Calculated properties

| formula | symmetry | case | functional | remark | result |
|---|---|---|---|---|---|
| an N dangling bond (backed by three Ga) near the interface of Al2O3 on Al0.25Ga0.75N(0001) | - | 1.2 Å into the Al0.25Ga0.75N from interface 2, the N face, (000-1), of Al0.25Ga0.75N against Al2O3 | hybrid DFT (HSE06) | one site in one model; this method failed its lab check on Si and SiC | vertical level above valence band of Al0.25Ga0.75N (charge 0 to -1) 2.37 eV; relaxation energy after the vertical transition (charge 0 to -1) 0.84 eV; vertical level above valence band of Al0.25Ga0.75N (charge -1 to 0) 0.73 eV; relaxation energy after the vertical transition (charge -1 to 0) 0.79 eV; mass-weighted displacement ΔQ between the charge states (0/-1) 2.0 amu^½ Å |
| surface-fluorinated monoclinic HfO$_2$($\bar{1}$11) (F coverage: 18.3 atoms/nm²) | - | ligand transfer F* + AlCl(CH3)2 → Cl* + AlF(CH3)2, which hands Cl to a top Hf atom (originally bonded to 5 F and 3 O), 1.31 nm² cell | transition-state theory on rev-vdW-DF2//r2SCAN+rVV10 | r2SCAN+rVV10 missed its lab check on barriers; a lower path may exist; the products lie above the transition state; the starting site has a lower form; the surface is metastable, as it has a lower form | log10 of the rate of crossing the barrier in s⁻¹ (from the gas at 1 Torr, per free site, 150 °C) 3.0; log10 of the rate of crossing the barrier in s⁻¹ (from the gas at 1 Torr, per free site, 250 °C) 2.2; log10 of the rate of crossing the barrier in s⁻¹ (from the gas at 1 Torr, per free site, 350 °C) 1.8; log10 of the rate constant of crossing the barrier in s⁻¹ (from the adsorbed state, 150 °C) 3.5; log10 of the rate constant of crossing the barrier in s⁻¹ (from the adsorbed state, 250 °C) 5.2; log10 of the rate constant of crossing the barrier in s⁻¹ (from the adsorbed state, 350 °C) 6.3 |
| antipolar orthorhombic (Pbca) HfO2 with Ce on 12.5% of the cation sites, with the dopants filling adjacent cation planes in turn, normal to the polar phase's a axis | - | stress-free, Hf28Ce4O64 cell | DFT (LDA) | - | shortest edge of the pseudocubic cell 5.006 Å; middle edge of the pseudocubic cell 5.046 Å; longest edge of the pseudocubic cell 5.220 Å |
| dicobalt hexacarbonyl tert-butylacetylene adsorbed on Si(100)-(2×1), with one OH and one H on each dimer, and every OH on the same side of the row | - | coverage 0.42 per nm², intact | r2SCAN+rVV10 | - | deformation energy of the surface 0.06 eV; deformation energy of the adsorbate 0.01 eV; interaction energy of the deformed adsorbate and surface -0.84 eV; nonlocal dispersion term of the adsorption energy -0.53 eV |
| thermal ALD of iridium films on Ir(211) from the β-diketonate precursor Ir(acac)(CO)$_2$ with O$_3$ as the second reactant | - | doses: 10 Pa for 2 s then 100 Pa for 10 s, with 5 s purges, acac: acetylacetonate | a mean-field microkinetic model on rev-vdW-DF2 (worse than guessing on published processes) | this model missed its lab check; every site acts as a step edge in the model; the precursor already loosens a ligand as it lands; the model has no sink for the precursor's carbon, so any that stays limits growth; no growth of Ir, with solid IrO2 favoured; that may be false, as this functional puts deposition too far uphill | net Ir growth per cycle (100 °C) 0.00 atoms/nm² |
| bare Co(0001) | - | Cl atom (bonded to 3 Co of the surface) of reacted ClF3 (split into Cl (on Co) and 3 × F (on Co)), coverage 1.19 per nm² | r2SCAN ΔSCF on r2SCAN+rVV10 geometries | its lab check passed, but had no case like this; other products may be lower | core-level Cl 2p3/2 binding energy (from the Fermi level, calibrated to one measured line) 198.53 eV |
| bulk cubic P-43m ZrO2 | - | - | PBEsol on r2SCAN+rVV10 geometries | not checked against measurements | energy relative to the bulk monoclinic (P21/c) phase 100.1 meV per cation |
| α-cristobalite SiO$_2$ (101) with silanol number α$_{OH}$ = 4.9 nm⁻² (single silanols) | - | Si atom (in a molecule with no bond to the surface; bonded to 2 H and 2 N) of intact adsorbed SiH2(NHtBu)2, coverage 0.61 per nm² | r2SCAN on r2SCAN+rVV10 geometries | - | Bader charge of Si (ground state) 2.85 e; Bader charge of Si (with the core hole, counting its charge) 2.38 e; adsorbate's gain of Bader electrons with the core hole (which overstates the charge transfer) 0.09 |
| free pair of neutral vanadium and rhodium atoms | - | lowest electronic state found, classical scattering by the repulsive part of the potential, by centre-of-mass energy | scalar-relativistic PBE0 | not checked against measurements | momentum-transfer cross section (at 100 eV) 3.64 Å²; momentum-transfer cross section (at 300 eV) 2.36 Å²; momentum-transfer cross section (at 1000 eV) 1.35 Å²; momentum-transfer cross section (at 3000 eV) 0.704 Å² |
| Ru-Al compound Ru$_2$Al$_3$ | #139 | F interstitial, most stable site, F next to 3 Al and 1 Ru, F taken from HF with release of H2 | PBEsol on rescaled r2SCAN geometries | not checked against measurements | solution energy (without zero-point energy) 2.61 eV; solution energy (with zero-point energy from r2SCAN) 2.55 eV |
| amorphous InGaZnO4 with 6.9 OH per nm² | - | surface O atom (bonded to Ga, Zn and In, and to Zn of the adsorbate; 2.1 Å below the adsorbate-free surface's top heavy atom) beside the adsorbed product of the step O-ZnEt* + H2O → O-Zn(OH)* + C2H6 (earlier: ZnEt2 binds at O-H and loses Et as C2H6), coverage 0.86 per nm² | HSE06 ΔSCF on r2SCAN+rVV10 geometries | its lab check passed, but had no case like this; one small patch, and a learned potential made the glass; the surface is metastable, as it has a lower form; the product may have lower forms | core-level O 1s binding energy (from the vacuum level of the adsorbate-free surface, calibrated to one measured line) 535.02 eV; core-level O 1s binding-energy shift (relative to the substrate's own line) 0.48 eV |
| Mo | #229 | ledge along [01$\bar{1}$] characteristic of vicinal planes tilted towards (111) from the (211) face, unreconstructed, one layer high, from the vicinal (322) surface with terraces 9.0 Å wide | RPBE on rescaled PBEsol geometries | rough, as it depends on the slab's thickness; such dipoles came out smaller than the few measured ones | step dipole moment per period (positive if it lowers the work function) 0.117 D |
| O adlayer on the Pt(111) surface | - | 1.29 nm² cell | r2SCAN+rVV10//rev-vdW-DF2 | - | mean formation energy per adsorbate (0.8 per nm², against O2(g)) -1.51 eV; mean formation energy per adsorbate (2.3 per nm², against O2(g)) -1.45 eV; mean formation energy per adsorbate (4.7 per nm², against O2(g)) -1.32 eV; mean formation energy per adsorbate (7.0 per nm², against O2(g)) -1.17 eV; mean formation energy per adsorbate (9.3 per nm², against O2(g)) -1.00 eV; mean formation energy per adsorbate (14.8 per nm², against O2(g)) -0.43 eV |
| a-GaZnO (Ga:Zn = 1:1) | - | O atom (bonded to 2 Ga and 1 Zn; 2.01 Å from the defect) at an O vacancy (charge +2; the missing O was bonded to 1 Ga and 3 Zn; nearest metals Ga at 2.1 Å, Zn at 2.2 Å, Zn at 2.2 Å, Zn at 2.2 Å and Ga at 3.0 Å) | DFT (r2SCAN) | not checked against measurements; a learned potential made the glass; includes a lasting rearrangement of the glass; without the cell's charged background, about 0.2 eV higher per unit of positive charge; with the core hole its sign may differ | initial-state O 1s binding-energy shift (relative to its element's mean in the defect-free film) 0.40 eV; initial-state O 1s binding-energy shift (relative to the same atom without the defect) 0.41 eV |
| bare Cu(100) surface | - | ordered monolayer of the thiol C12H26S (R-SH → RS* + ½ H2, R = dodecyl), 3.94 molecules per nm², 1 per cell | optB88-vdW on rev-vdW-DF2 geometries | not checked against measurements; without the metal adatoms that real thiolates bind | reaction energy per molecule (from the uncoated surface and the gas, negative if favourable) -2.76 eV |
| an extra Pb atom in porous organosilicate glass (SiCOH) with two methyl groups to three Si | - | charge +2, Fermi level at mid-gap, mean over cells' lowest sites | r2SCAN+rVV10 on r2SCAN geometries | not checked against measurements; the glass is a bond-switching model | solution energy (against bulk Pb) 3.35 eV; solution energy (against a free Pb atom) 0.26 eV |
| a-InZnO (In:Zn = 1:5) | - | O atom (bonded to 1 In and 3 Zn; 2.80 Å from the defect) at an O vacancy holding two H (charge +2; as one H on metal and a hydroxyl; the missing O was bonded to 1 In and 3 Zn; nearest metals Zn at 1.9 Å, Zn at 2.2 Å, In at 2.3 Å, Zn at 2.8 Å and Zn at 3.1 Å) | DFT (r2SCAN) | not checked against measurements; a learned potential made the glass; without the cell's charged background, about 0.2 eV higher per unit of positive charge; with the core hole its sign may differ | initial-state O 1s binding-energy shift (relative to its element's mean in the defect-free film) 0.10 eV; initial-state O 1s binding-energy shift (relative to the same atom without the defect) 0.21 eV |
| gas-phase electron-impact dissociative ionization AsCl$_2$(NCO) + e⁻ → NCO⁺ + AsCl$_2$ + 2e⁻ | - | - | PBE0-D3(BJ)//ωB97X-D3(BJ) | not checked against measurements | thermochemical threshold energy at 0 K 14.94 eV |
| a-InZnO (In:Zn = 2:1) | - | In atom (bonded to 4 O and 1 H; to 5 O without the defect; 1.86 Å from the defect) at an O vacancy holding two H (charge +2; as one H on metal and a hydroxyl; the missing O was bonded to 2 In and 2 Zn; nearest metals In at 2.0 Å, Zn at 2.1 Å, In at 2.7 Å, Zn at 3.3 Å and Zn at 3.4 Å) | HSE06 on r2SCAN geometries | such values missed their lab check, which had only other elements; a learned potential made the glass | quadrupole coupling C_Q of ¹¹⁵In 267 MHz |
| PH$_3$ on H-terminated diamond(100)-(2×1), one H per dimer atom | - | coverage 0.99 per nm², intact | r2SCAN+rVV10 | - | shortest nonbonded distance from adsorbate P to surface H 2.79 Å; largest change in P-H bond length on adsorption 0.002 Å |
| W_3 cluster on a 1T-PtSe$_2$ monolayer | - | lowest form found, unreacted with the surface | rev-vdW-DF2 | the same calculation in r2SCAN+rVV10 missed its lab check; rests on an intact structure that is metastable against reacting with the surface; the flat form isn't level | energy per atom relative to the bulk metal 3.74 eV; binding energy per atom against free atoms (positive if bound) 4.99 eV |
| In$_2$O$_3$ with an amorphous structure | - | O atom (neighbours In at 2.15 Å (which has 6 O), In at 2.18 Å (5 O), In at 2.23 Å (4 O), In at 2.43 Å (5 O); 2.9 Å from the defect) at an O vacancy (charge +1; the missing O was bonded to 3 In; nearest metals In at 1.9 Å, In at 2.0 Å, In at 2.9 Å, In at 3.6 Å and In at 3.7 Å) | DFT (r2SCAN) | a learned potential made the glass; it may ionize in a larger cell; this form is never the stable one in HSE06 | net s spin on the atom (in its PAW sphere) 0.005 electrons; net p spin on the atom (in its PAW sphere) 0.042 electrons |
| MgO(111) (hydroxylated, bridging OH: 13.1 nm⁻²) | - | C atom (in C6H6N; bonded to H and 2 C; one of 5 alike) of the adsorbed product of the step OH* + aniline → NHPh* + H2O, coverage 1.09 per nm² | r2SCAN on r2SCAN+rVV10 geometries | the product may have lower forms | Bader charge of C (ground state) -0.13 e; Bader charge of C (with the core hole, counting its charge) -1.25 e; adsorbate's gain of Bader electrons with the core hole (which overstates the charge transfer) 0.11; range of the initial-state C 1s shifts over the like atoms (highest less lowest) 0.37 eV |
| bare Ru(0001) | - | reaction [C2H3O2]* + Ru(C6H6)(chd) → [C2H3O2]Ru(C6H6)* + chd (Ru(C6H6)(chd) = (benzene)(1,3-cyclohexadiene)ruthenium) at a full inhibitor layer of acetic acid (bound by AcOH → C2H3O2* + ½ H2; 7.6 per nm²), 1.57 nm² cell, gas at 10 Pa | transition-state theory on r2SCAN+rVV10 | not checked against measurements; from a constrained structure, not a true saddle; the true top may be higher; with estimated vibrations | Arrhenius activation energy of the reaction from the adsorbed state (250 °C) 2.92 eV; log10 of the prefactor of the reaction from the adsorbed state in s⁻¹ (250 °C) 12.9; log10 of the rate constant of the reaction from the adsorbed state in s⁻¹ (250 °C) -15.2; log10 of the reaction probability per collision (250 °C) -30.6 |